alpha-Ti (P63/mmc) | SCAN | D(E) averaged from about 0.2 eV below to about 0.2 eV above E$_{F}$: 0.923 states/eV per atom
HfTi2TaSi8 (Pm), at 4 GPa | GGA-PBEsol | V/N: 14.2 Å³ per atom